With PET-OMat-S (machine-learned potential), we obtain for Sb substituting for Pb (site 1 of 2) in Pb3Cd2S5 (C2/m) (1 in 9) a substitution energy E_sub of 0.97 eV.
Calculations on a Sr atom occupying a Mg lattice site (SrMg) in ilmenite MgTiO3 (sublattice concentration 1/14) with r2SCAN+SOC yield a substitution energy E_sub of 0.69 eV.
Calculations on a Bi atom occupying a Sb lattice site (BiSb) in Mg3Pd4Sb (R-3m) (sublattice concentration 1/4) with PET-MAD-S 1.6 (machine-learned potential) yield a substitution energy E_sub of 0.79 eV.
Calculations on Mg substituting for In (next to 1 P and 3 Sb) in In2Al3P3Sb2 (R3m) (1 in 8) with r2SCAN+D3(BJ)-ATM yield a substitution energy E_sub of -0.71 eV.
With DFT-r2SCAN, we obtain for an Au atom occupying an Ir lattice site (AuIr) in HfIrAl2 (Cmcm) (sublattice concentration 1/8) a substitution energy E_sub of 0.87 eV.
With DFT-PBEsol, we obtain for Pb substituting for Bi in BiTeO3I (P21/c) (1 in 4) (remark: doubtful: it includes the strain energy of another functional's geometry) a substitution energy E_sub of 1.17 eV.
With LAK, we obtain for an In atom occupying a Mg lattice site (InMg) in Li2Mg2BiAs (P-4m2) (sublattice concentration 1/8) (remark: doubtful: it includes the strain energy of another functional's geometry) a substitution energy E_sub of 1.33 eV.
With DFT-r2SCAN, we obtain for a F atom occupying an O lattice site (FO) in La9Al3O2 (P-3m1) (sublattice concentration 1/4) a substitution energy E_sub of 0.82 eV.
With DFT-HSE06, we obtain for a P atom occupying an As lattice site (PAs) in Pt5NiAs (Pmmm) (sublattice concentration 1/4) (remark: doubtful: it includes the strain energy of another functional's geometry) a substitution energy E_sub of -1.73 eV.
Calculations on a S atom occupying a F lattice site (SF) in Rb2ZrF6 (P-3m1) (sublattice concentration 1/18) with DFT-r2SCAN yield a substitution energy E_sub of 5.65 eV.
With DFT-r2SCAN, we obtain for an Ag atom occupying a W lattice site (AgW) in Ba2WO5 (Pnma) (sublattice concentration 1/4) a substitution energy E_sub of 12.94 eV.
With DFT-HSE06, we obtain for a Zr atom occupying a Ti lattice site (ZrTi) (site 1 of 2) in Ti2AlC (R3m) (sublattice concentration 1/14) a substitution energy E_sub of 0.47 eV.
Calculations on As substituting for Ga in spinel ZnGa2O4 (Fd-3m) (1 in 8) with MACE-MPA-0 (machine-learned potential) yield a substitution energy E_sub of 3.18 eV.
Calculations on a Pd atom occupying a Hf lattice site (PdHf) in cotunnite HfO2 (Pnma) (sublattice concentration 1/8) with DFT-PBEsol yield a substitution energy E_sub of 10.25 eV.
Calculations on Bi substituting for Sn in Sn2GeTe4 (P-1) (1 in 10) with DFT (LDA) (remark: doubtful: it includes the strain energy of another functional's geometry) yield a substitution energy E_sub of 0.14 eV.
Calculations on a Hg atom occupying a Zn lattice site (HgZn) (site 1 of 3) in MgLa2Pt3Zn4 (C222) (sublattice concentration 1/12) with DFT-r2SCAN yield a substitution energy E_sub of 0.57 eV.